First-principles data

pyrite-type OsS2 in Pa-3, No. 205 / HSE06 / computed lowest direct bandgap: 0.994 eV